With r2SCAN+D3(BJ)+SOC, we obtain for a neutral missing Ag atom in Ca4PdAu2Ag (R-3m) (32-atom supercell, referenced to the pure elements) (remark: doubtful: it includes the strain energy of another functional's geometry) a ΔEf of 0.48 eV.

With PBEsol, we obtain for the Cd5SSe3Te (11-20) surface (R3m) (4.3 Å slab) an ionization potential (IP) of 5.68 eV.

Calculations on the Sr4Mg3Al (110) surface (P4/mmm) (14.3 Å slab) with vdW-DF3-opt2 yield a DOS within ~0.2 eV of EF of 0.925 states/eV per atom.

With PBEsol, we obtain for the B-type Y2O3 (001) surface (14.0 Å slab) a calculated band-gap energy of 1.02 eV. As measured, bulk Y2O3 (Ia-3) has a band gap of 5.6 eV (approximate value).

Calculations on the Pd6NiIn5 (001) surface (Immm) (6.5 Å slab) with PBEsol yield a workfunction of 4.38 eV.

With MACE-MPA-0 (machine-learned potential), we obtain for Sn at the Ga position in Nb2GaC MAX phase (site fraction 1/8) a substitutional energy of 0.50 eV.

With r2SCAN, we obtain for the ZnSnSbBi (11-20) surface (R3m) (4.5 Å slab) a calculated band-gap energy of 0.65 eV.

With HSE12, we obtain for a neutral Zn-on-S antisite in Zn4SSe2Te (I-4) (32-atom cell) (remark: doubtful: a hybrid seldom loses a moment, so this one has probably kept a false state from its start) a calculated largest Eg near the Fermi energy of 1.622 eV, a calculated ε(lowest unoccupied) − ε(highest occupied) of 0.000 eV, a net spin magnetisation per cell of 0.000 Bohr magnetons and a largest atomic spin magnetic moment of 0.000 Bohr magnetons.